Within r2SCAN meta-GGA, NaAu₂Ga₄ (Pnma, no. 62) is found to have a shortest Ga–Ga bond length of 2.50 angstrom, a nearest-neighbour Au–Ga distance of 2.62 angstrom and a nearest-neighbour Na–Au distance of 3.16 angstrom. Within r2SCAN meta-GGA, La₂Cu₄SnGe₃ (P4̄m2, no. 115) is found to have a K_0 of 96 GPa.